Simulation summary

Compound & System & Method & Remark & Smallest bond length d(Zn–S) [Å] & Longest Zn–S bond length [Å] & r(Zn_surf–Br_ads) [Å] \\
\hline
zinc-blende ZnS(110) at one H₂S per top Zn, of which 1/3 have split into SH and H & surface Zn atom (bonded to 3 S, and to Br of the adsorbate; 2.0 Å below the adsorbate-free surface's top heavy atom) beside reacted HBr (split into Br (on Zn) and H (on S)), coverage 0.82 per nm² & r2SCAN+rVV10 & the surface is metastable, as it has a lower form; other products may be lower & 2.32 & 2.35 & 2.44 \\